Calculated properties

| crystal | case | method | remark | result |
|---|---|---|---|---|
| amorphous Al$_2$O$_3$ with 7.2 OH/nm² | reaction O-H* + MoCl5 → O-MoCl4* + HCl at a full inhibitor layer of octylphosphonic acid (bound by OctPO3H2 → OctPO3H2*; 4.5 per nm²), 1.11 nm² cell, gas at 10 Pa | transition-state theory on rev-vdW-DF2//r²SCAN+rVV10 | not checked against measurements; from a constrained structure, not a true saddle; one patch of a glass that a learned potential made; the reference layer relaxed to a lower form; the slab has a lower form; with estimated vibrations | log k (base 10, k in s⁻¹) for the surface reaction from the adsorbed state at 400 °C -28.2 |
| Cu2O(100) with 5.6 bridging OH per nm² (a model of copper's native oxide), carrying the product of O-H* + Ru(EtCp)(NC4H4) → O-Ru(EtCp)* + pyrrole | reaction Ru(EtCp)* + H2 → RuH(EtCp)* + H* (with that H on an atom that held the fragment), 1.43 nm² cell | r²SCAN+rVV10 | not checked against measurements; a lower path may exist; the precursor's own reaction is doubtful | transition-state energy relative to the adsorbed state 1.02 eV; apparent barrier (transition state vs. separated reactants) 0.90 eV |
| amorphous HfO2 with 6.7 F per nm² | MoO2Cl2 adsorbed on a full inhibitor layer of butanethiol (bound by BuSH + F* → C4H9S* + HF; 4.2 per nm²), 1.19 nm² cell, gas at 10 Pa | transition-state theory on r²SCAN+rVV10 | not checked against measurements; one patch of a glass that a learned potential made; the slab has a lower form; with estimated vibrations | log10 of the equilibrium site occupancy (fraction of sites) by the intact molecule at 400 °C, neglecting reactions -7.1 |
| clean TiN(100) | reaction Mo(CO)6 → Mo(CO)5* + CO* at a full inhibitor layer of benzotriazole (bound by benzotriazole → C6H4N3* + ½ H2; 5.0 per nm²), less one molecule per cell,, 1.78 nm² cell | r²SCAN+rVV10 | not checked against measurements; a structure isn't fully relaxed | reaction energy with the products still adsorbed, referenced to the separated reactants 1.34 eV |
| clean C54-TiSi$_2$(001) | H2 adsorbed on a full inhibitor layer of acetic acid (bound by AcOH → C2H3O2* + H*; 3.2 per nm²), 1.57 nm² cell | r²SCAN+rVV10 | the slab has a lower form | change in the surface-normal dipole moment per cell on adsorption, positive if its positive end is on the vacuum side 0.00 e Å; Δφ on adsorption 0.01 eV; vibrational zero-point term in the adsorption energy 0.06 eV; harmonic adsorption entropy at 250 °C and 1 bar -76 J/(mol K) |
| Cu (111), bare | reaction [C3H7O]* + Ru(EtCp)2 → EtCp* + [C3H7O]Ru(EtCp) (Ru(EtCp)2 = bis(ethylcyclopentadienyl)ruthenium) at a full inhibitor layer of isopropanol (bound by iPrOH → C3H7O* + ½ H2; 3.4 per nm²), less one molecule per cell,, 1.48 nm² cell, gas at 10 Pa | transition-state theory on optB88-vdW//r²SCAN+rVV10 | not checked against measurements; a lower path may exist; an inhibitor lifts off the surface, over an unknown barrier; from a constrained structure, not a true saddle; the true top may be higher; with estimated vibrations | log k (base 10, k in s⁻¹) for the surface reaction from the adsorbed state at 250 °C -15.2 |
| Co (0001), bare | reaction CoCp(CO)2 → Co(C5H5)(CO)* + CO* (CoCp(CO)2 = dicarbonyl(cyclopentadienyl)cobalt) at a full inhibitor layer of aniline (bound by aniline → C6H6N* + ½ H2; 2.0 per nm²), less one molecule per cell,, 1.47 nm² cell | rev-vdW-DF2//r²SCAN+rVV10 | not checked against measurements; from a constrained structure, not a true saddle | apparent barrier (transition state vs. separated reactants) -2.65 eV; transition-state energy relative to the adsorbed state 0.07 eV; shift of the transition-state energy by the inhibitor, inhibited less uninhibited surface, each at its best site -0.26 eV |
| Ru (0001), bare | reaction TiBr4 → TiBr3* + Br* at a full inhibitor layer of aniline (bound by aniline → C6H6N* + ½ H2; 1.9 per nm²), less one molecule per cell,, 1.57 nm² cell | optB88-vdW//r²SCAN+rVV10 | not checked against measurements; other bonds change too | reaction energy with the products still adsorbed, referenced to the separated reactants -3.92 eV |
| amorphous SiO2 with 4.1 OH per nm² | bis(cyclopentadienyl)nickel adsorbed on a full inhibitor layer of (dimethylamino)trimethylsilane (bound by SiMe3(NMe2) + H* → SiC3H9* + C2H7N; 2.8 per nm²), 1.45 nm² cell, gas at 10 Pa | transition-state theory on HSE06-D3(BJ)//r²SCAN+rVV10 | not checked against measurements; one patch of a glass that a learned potential made; the slab has a lower form; with estimated vibrations | log10 of the equilibrium site occupancy (fraction of sites) by the intact molecule at 250 °C, neglecting reactions -7.5 |
| amorphous MoO3 with 4.1 OH per nm² (a model of molybdenum's native oxide), carrying the product of O-H* + Mo(NMe2)4 → O-Mo(NMe2)3* + HNMe2 | H2 adsorbed, 1.46 nm² cell, gas at 10 Pa | transition-state theory on HSE06-D3(BJ)//r²SCAN+rVV10 | not checked against measurements; includes a rearrangement of the surface; its electronic state is in doubt; one patch of a glass that a learned potential made; the precursor's own reaction is doubtful | log10 of the equilibrium site occupancy (fraction of sites) by the intact molecule at 250 °C, neglecting reactions -8.7 |
| W(110) with a (2×1) overlayer of 0.5 ML O in threefold hollow sites | reaction Ru(tmm)(CO)3 → Ru(tmm)(CO)2* + CO* (Ru(tmm)(CO)3 = tricarbonyl(trimethylenemethane)ruthenium), 1.13 nm² cell | optB88-vdW//r²SCAN+rVV10 | r2SCAN+rVV10 missed its lab check on barriers; a lower path may exist; the saddle may be that of another motion | apparent barrier (transition state vs. separated reactants) -0.60 eV |
| Mo (110), bare | MoCl5 adsorbed on a full inhibitor layer of pinacolborane (bound by HBpin → BC6H12O2* + ½ H2; 2.6 per nm²), less one molecule per cell,, 1.54 nm² cell | transition-state theory on rev-vdW-DF2//r²SCAN+rVV10 | not checked against measurements; its electronic state is in doubt; with estimated vibrations | decadic logarithm of the molecular desorption rate constant in s⁻¹ at 250 °C -46.6; decadic logarithm of the molecular desorption rate constant in s⁻¹ at 400 °C -32.1; decadic logarithm of the molecular desorption rate constant in s⁻¹ at 550 °C -23.0 |